| Formula | System | Functional | Remark | Result |
|---|---|---|---|---|
| In-Ga-Zn oxide (amorphous, 1:3:2 metal atomic ratio) | Zn atom (bonded to 4 O at 1.95 to 2.05 Å), quenched sample no. 1, free of defects | LAK on r²SCAN geometries | such values missed their lab check; a learned potential made the glass | quadrupole coupling C_Q of ⁶⁷Zn 21.1 MHz |
| a-InGaZnO4 cooled at a rate of 3 × 10¹² K/s | Zn atom (bonded to 5 O; 1.96 Å from the defect) at an O vacancy (charge +2; the missing O was bonded to 2 In, 1 Ga and 1 Zn; nearest metals Zn at 2.0 Å, In at 2.4 Å, Ga at 2.6 Å, In at 2.8 Å and Zn at 3.2 Å) | HSE06 on r²SCAN geometries | such values missed their lab check; a learned potential made the glass | quadrupole coupling C_Q of ⁶⁷Zn 24.9 MHz |
| amorphous In-Zn mixed oxide with a molar In-to-Zn ratio of 1:1 | Zn atom (bonded to 4 O; 3.32 Å from the defect) at an O vacancy (charge 0; the missing O was bonded to 2 In and 3 Zn; nearest metals Zn at 1.7 Å, In at 2.0 Å, Zn at 2.2 Å, Zn at 2.6 Å and In at 2.6 Å) | HSE06 on r²SCAN geometries | such values missed their lab check; a learned potential made the glass | quadrupole coupling C_Q of ⁶⁷Zn 16.2 MHz |
| In-Ga-Zn oxide (amorphous, 5:1:6 metal atomic ratio) | Zn atom (bonded to 5 O; 3.56 Å from the defect) at interstitial H (charge +1; as a hydroxyl; nearest metals In at 2.5 Å, In at 2.7 Å, In at 2.7 Å, Zn at 2.8 Å and Zn at 3.0 Å) | LAK on r²SCAN geometries | such values missed their lab check; a learned potential made the glass | quadrupole coupling C_Q of ⁶⁷Zn 14.7 MHz |
| In-Ga-Zn oxide (amorphous, 1:1:4 metal atomic ratio) | Zn atom (bonded to 4 O; 3.68 Å from the defect) at interstitial H (charge -1; as H on metal; nearest metals Zn at 1.7 Å, In at 1.8 Å, Zn at 2.6 Å, Ga at 3.2 Å and Zn at 3.2 Å) | r²SCAN | such values missed their lab check; a learned potential made the glass; usually not the lowest form at this charge | quadrupole coupling C_Q of ⁶⁷Zn 12.4 MHz; field-gradient asymmetry η 0.61 |
| amorphous In-Ga-Zn oxide (In:Ga:Zn = 2:1:1) | Zn atom (bonded to 4 O; 3.60 Å from the defect) at interstitial H (charge -1; as a hydroxyl; nearest metals Ga at 2.4 Å, In at 2.7 Å, In at 2.9 Å, Zn at 2.9 Å and In at 3.1 Å) | HSE06 on r²SCAN geometries | such values missed their lab check; a learned potential made the glass; the structure isn't a minimum in HSE06; it may ionize in a larger cell; metals trap two of the electrons, and in HSE06 such forms are almost never as stable as charge +1; includes a lasting rearrangement of the glass | quadrupole coupling C_Q of ⁶⁷Zn 19.9 MHz |
| In-Ga-Zn oxide (amorphous, 3:1:2 metal atomic ratio) | Zn atom (bonded to 4 O; to 5 O without the defect; 3.58 Å from the defect) at an O vacancy holding two H (charge 0; as two H on metals; the missing O was bonded to 1 In, 1 Ga and 2 Zn; nearest metals Zn at 1.9 Å, Ga at 1.9 Å, Zn at 2.2 Å, In at 2.8 Å and Ga at 3.4 Å) | LAK on r²SCAN geometries | such values missed their lab check; a learned potential made the glass | quadrupole coupling C_Q of ⁶⁷Zn 17.1 MHz |
| amorphous In-Ga-Zn oxide (In:Ga:Zn = 1:3:6) | Zn atom (bonded to 5 O; 3.78 Å from the defect) at an O vacancy (charge 0; the missing O was bonded to 1 In, 1 Ga and 2 Zn; nearest metals Ga at 1.7 Å, Zn at 1.7 Å, Zn at 1.9 Å, In at 2.8 Å and Ga at 3.5 Å) | LAK on r²SCAN geometries | such values missed their lab check; a learned potential made the glass | quadrupole coupling C_Q of ⁶⁷Zn 14.3 MHz |
| amorphous Ga-Zn mixed oxide with a molar Ga-to-Zn ratio of 1:5 | Zn atom (bonded to 3 O; to 4 O without the defect; 3.90 Å from the defect) at an O vacancy holding two H (charge 0; as two H on metals; the missing O was bonded to 2 Ga and 1 Zn; nearest metals Ga at 1.7 Å, Zn at 1.9 Å, Ga at 2.9 Å, Zn at 3.4 Å and Zn at 3.6 Å) | LAK on r²SCAN geometries | such values missed their lab check; a learned potential made the glass; includes a lasting rearrangement of the glass | quadrupole coupling C_Q of ⁶⁷Zn 47.7 MHz |
| In-Ga-Zn oxide (amorphous, 1:1:2 metal atomic ratio) | Zn atom (bonded to 4 O at 1.90 to 2.11 Å), quenched sample no. 2, free of defects | HSE06 on r²SCAN geometries | such values missed their lab check; a learned potential made the glass | quadrupole coupling C_Q of ⁶⁷Zn 39.4 MHz |
| amorphous Ga-Zn mixed oxide with a molar Ga-to-Zn ratio of 5:1 | Zn atom (bonded to 4 O; 2.60 Å from the defect) at an O vacancy holding two H (charge +2; as one H on metal and a hydroxyl; the missing O was bonded to 3 Ga; nearest metals Ga at 1.8 Å, Ga at 1.9 Å, Ga at 2.2 Å, Ga at 3.4 Å and Ga at 3.7 Å) | HSE06 on r²SCAN geometries | such values missed their lab check; a learned potential made the glass | quadrupole coupling C_Q of ⁶⁷Zn -26.2 MHz |
| amorphous In-Zn mixed oxide with a molar In-to-Zn ratio of 1:5 | Zn atom (bonded to 4 O; 3.95 Å from the defect) at interstitial H (charge -1; as H on metal; nearest metals Zn at 1.7 Å, Zn at 1.9 Å, In at 2.5 Å, Zn at 2.6 Å and Zn at 2.7 Å) | HSE06 on r²SCAN geometries | such values missed their lab check; a learned potential made the glass; usually not the lowest form at this charge; the sign means little, as η is near 1 | quadrupole coupling C_Q of ⁶⁷Zn 28.6 MHz |